First-principles data

formula; symmetry; case; theory; remark; result
Zr2NiAsP; P63/mmc; neutral P-on-As antisite, 30-atom cell; GGA-PBEsol; -; average DOS within approximately ±0.4 eV of the Fermi level 0.264 states/eV per atom
Mg15Sb; P-6m2; neutral Mg vacancy defect (Vac_Mg) (site 5 of 5), calculated in a cell of 48 atoms; MN15-L; -; average DOS within approximately ±0.4 eV of the Fermi level 0.365 states/eV per atom
VNi3Se4; P-43m; Cr substituting for Ni, 1 in 12; optB88-vdW; -; "average DOS within approximately ±0.4 eV of the Fermi level 0.799 states/eV per atom; spin polarization near EF -4.83 %; total magnetic moment per cell 0.600 Bohr magnetons; highest spin magnetic moment among all atomic sites 1.861 Bohr magnetons"
AuNi3C; R-3m; -; GGA-PBEsol; -; "average DOS within approximately ±0.4 eV of the Fermi level 0.896 states/eV per atom; spin polarization near EF -7.71 %; highest spin magnetic moment among all atomic sites 0.153 Bohr magnetons"
CoHf6Se2; P31m; -; HSE12; -; average DOS within approximately ±0.4 eV of the Fermi level 0.394 states/eV per atom
orthorhombic ruthenium diboride; -; Si incorporated on the Ru sublattice (Si_Ru), x_Si = 25%; r²SCAN; -; average DOS within approximately ±0.4 eV of the Fermi level 0.316 states/eV per atom
Al3Ga5Ca2; P-4m2; -; SOGGA; -; average DOS within approximately ±0.4 eV of the Fermi level 0.269 states/eV per atom
GaAgV; P4/nmm; Ti incorporated on the vanadium sublattice (Ti_V), on 1 of 8 sublattice sites; vdW-DF-cx; -; average DOS within approximately ±0.4 eV of the Fermi level 0.519 states/eV per atom
Ti3Sn; I4/mmm; V substituting for Ti (site 1 of 2), 1 in 27; HSE; doubtful: the cells may be in different spin or electronic states, so their differences needn't come from the stated change; average DOS within approximately ±0.4 eV of the Fermi level 0.517 states/eV per atom
AlY2Mg; P4/mmm; Sn incorporated on the Al sublattice (Sn_Al), on 1 of 8 sublattice sites; GGA-PBEsol; -; average DOS within approximately ±0.4 eV of the Fermi level 0.698 states/eV per atom
AlCuSrN; P4/nmm; -; r²SCAN; -; average DOS within approximately ±0.4 eV of the Fermi level 0.255 states/eV per atom
TaHf3N4; Pmm2; neutral interstitial C atom (C_i), calculated in a cell of 32 atoms; MS-B86bl; -; average DOS within approximately ±0.4 eV of the Fermi level 0.278 states/eV per atom
GeSi5C5Sn; Pm; -; SG4; -; average DOS within approximately ±0.4 eV of the Fermi level 0.083 states/eV per atom
Ni2Pd4Ge2Si; Amm2; Ir incorporated on the Pd sublattice (Ir_Pd) (site 1 of 3), on 1 of 16 sublattice sites; optB88-vdW; -; average DOS within approximately ±0.4 eV of the Fermi level 0.317 states/eV per atom
1T-silicon ditelluride; -; -; HSE06+D3(BJ); doubtful; average DOS within approximately ±0.4 eV of the Fermi level 0.294 states/eV per atom
Sn2Si5C6Ge; Cm; Ga incorporated on the Si sublattice (Ga_Si) (site 2 of 5), x_Ga = 10%; r²SCAN; -; average DOS within approximately ±0.4 eV of the Fermi level 0.037 states/eV per atom